Simulation summary

SrNi3Al2 (P6/mmm), Ge substituting for Al, 1 in 12 by DFT-HSE06 → energy of substitution -0.08 eV
BaZnSe2 (Pnma, #62) by DFT-r2SCAN → mean atomic volume 29.6 Å3/atom
Al4PAsSb2 (R3m), neutral Al-on-Sb antisite (site 2 of 2), 32-atom cell by WC → largest atomic spin magnetic moment 0.000 μ_B
Ag4In5 (C2/m), (100) surface, 15.0 Å film by DFT (LDA) (remark: doubtful: it includes the strain energy of another functional's geometry) → surface energy per unit area 0.83 J/m²